Simulation summary

gas-phase dissociative ionization e⁻ + GeCl2(NEtMe) → GeCl2 + NEtMe⁺ (rearranged) + 2 e⁻ / ωB97M-V//ωB97X-D3(BJ) (remark: not checked against measurements) / thermochemical threshold energy at 0 K 6.32 eV